First-principles data

With DFT (PBE), we obtain for the (100) surface of TiO2-II (Pbcn) (6.8 Å film) a surface energy of 1.1 J/m². As measured, TiO2 (rutile, P42/mnm) has a mean surface energy of 2.2 J/m² (calorimetry).

Calculations on the (110) surface of Ba2LiOsO6 (Fm-3m) (5.7 Å film) with PET-OMAD-S (machine-learned potential) yield a surface energy of 0.7 J/m².

Calculations on a (001)-oriented film of ZrSiO<sub>4</sub> (around 8 Å in thickness) with DFT (PBEsol) yield a calculated smallest direct gap of 4.202 eV.

With DFT (PBEsol), we obtain for the (10-11) face of C<sub>4</sub>Si (R-3m) (film 9.5 angstroms in thickness) a work function of 5.1 eV.

Calculations on a sheet of WMo3S8 (Cm) (1 layer) with DFT-LDA yield an electron affinity of 4.5 eV.

Calculations on a sheet of MoReS4 (Cm) (2 layers) with PBE+D3(BJ) yield a mean distance to the nearest neighbour of 2.387 Å, a height between the outermost atoms of 9.319 Å and a mean spacing of the layers of 6.029 Å.

Calculations on SnPbGe<sub>2</sub>Bi<sub>4</sub>Te<sub>10</sub> (P1) with HSE06@PBE yield a calculated band gap of 0.4 eV.

Calculations on Ag substituting for Re in Re2C (P63/mmc) (1 in 16) with MACE-MPA-0 (machine-learned potential) yield a substitution energy of 2.7 eV.

With DFT (PBEsol), we obtain for MnFe<sub>5</sub> (P-3m1) a lattice constant a of 3.952 Å and a lattice constant c of 4.840 Å.

With DFT (PBEsol), we obtain for Zr-site Hf in ZrN (Immm) (25% Hf doping, +3% biaxial strain in the (110) plane) a lattice constant a of 3.141 Å, a lattice constant b of 3.315 Å, a lattice constant c of 4.689 Å, a mean distance from the doped site to its 6 nearest neighbours of 2.291 Å and a change in volume per atom of -0.401 %.

Calculations on the (010) surface of Pt2Mo-type VNi2 (Immm) (5.3 Å film) with DFT-LDA yield a density of states within about 0.2 eV of the Fermi level of 1.722 states/eV per atom.

With DFT (PBE), we obtain for the (100) face of Si<sub>3</sub>CGe<sub>2</sub> (Imm2) (film 9.0 angstroms in thickness) an ionization potential of 4.8 eV.

With AM05, we obtain for a neutral vacancy on the Cu sublattice in PtNiCuAl<sub>2</sub> (P3m1) (30-atom supercell, referenced to the pure elements) (remark: doubtful: it includes the strain energy of another functional's geometry) a formation energy of 1.1 eV.

Calculations on a neutral vacancy on the W sublattice in a sheet of WSe<sub>2</sub> (36-atom supercell, W-rich conditions) with DFT (PBE) yield a formation energy of 5.2 eV.

Calculations on Sb2SeTe2 (R3m) with r2SCAN+D3(BJ) yield a formation energy of -0.2 eV per atom.

Calculations on a freestanding sheet of SnNb<sub>2</sub>S<sub>6</sub> (C2/m) (1 monolayer) with DFT-LDA yield a density of states within about 0.2 eV of the Fermi level of 0.257 states/eV per atom.

Calculations on the (11-20) face of Zr<sub>2</sub>CSe (R-3m) (film 3.5 angstroms in thickness) with DFT (PBE) yield a work function of 3.3 eV.

Calculations on the (11-20) face of w-AlN (film 9.3 angstroms in thickness) with DFT (PBE) (remark: doubtful: it includes the strain energy of another functional's geometry) yield a surface energy of 2.3 J/m².

Calculations on a neutral Si vacancy (site 2 of 4) in ZrTi3Si4 (Pm) (32-atom cell, from the pure elements) with r2SCAN meta-GGA (remark: doubtful: it includes the strain energy of another functional's geometry) yield a formation energy of 2.7 eV.

With SevenNet-l3i5 (machine-learned potential), we obtain for the (110) face of PtAl (P4/mmm) (film 13.7 angstroms in thickness) a surface energy of 1.0 J/m².

With WC, we obtain for a (100) film of TiGeSb (about 7 Å thick, with Lu for the outermost Sb) a net magnetic moment of 0.1 μB per atom.

With DFT (PBEsol), we obtain for LaTiO3 (R-3c) a density of 6.503 g/cm³, a mean distance to the nearest neighbour of 2.079 Å, a lattice constant a of 5.574 Å, a lattice constant c of 13.37 Å and a mean distance from Ti to its 6 nearest neighbours of 1.985 Å.

Calculations on the (010) surface of MgZnO2 (Pmc21) (16.8 Å film) with optB88-vdW yield an electron affinity of 3.2 eV.

With HSEsol, we obtain for the (100) face of BaScO<sub>2</sub>I (Cmcm) (film 9.1 angstroms in thickness) a calculated smallest direct gap of 1.522 eV.

With PET-OMat-S (machine-learned potential), we obtain for the (110) face of Zr<sub>2</sub>TiN<sub>3</sub> (I4/mmm) (film 6.8 angstroms in thickness) a surface energy of 1.1 J/m².

Calculations on a sheet of NbMoS4 (Pmma) (2 layers) with DFT-LDA yield a calculated band gap of 0.0 eV.

Calculations on Si-site Ga (next to 4 Si) in SiGe (P-3m1) (1-in-16 doping, with -1.2% equibiaxial strain parallel to (0001)) with PET-MAD-S 1.6 (machine-learned potential) yield a substitution energy of 0.2 eV.

Calculations on Ag-site Pb in CsAgO (I4/mmm) (25% Pb-doped) with DFT (PBEsol) yield a net spin moment of the cell of 1 μB and a largest spin moment on one atom of 0.198 μB.

Calculations on Hf2Ti3MoN6 (Cm) with DFT (PBE) (remark: doubtful: it includes the strain energy of another functional's geometry) yield a formation energy of -1.7 eV per atom.

With DFT-LDA, we obtain for the (11-20) face of anti-CdCl2-type Cs<sub>2</sub>O (film 10.3 angstroms in thickness) an ionization potential of 2.6 eV.

With DFT (PBEsol), we obtain for Cs2TeBrCl5 (I4mm) a formation energy of -1.4 eV per atom.

With DFT (PBEsol), we obtain for YScIn<sub>2</sub>N<sub>4</sub> (Pmm2) a lattice constant a of 3.319 Å, a lattice constant b of 4.695 Å, a lattice constant c of 6.503 Å, a density of 6.875 g/cm³, a mean distance to the nearest neighbour of 2.294 Å and a mean distance from In to its 6 nearest neighbours of 2.343 Å.